Calculated properties

Task: estimate the HSE06 result for trigonal CdLiLaAs₂ (P3m1).
Answer: CBM effective mass 0.46 m0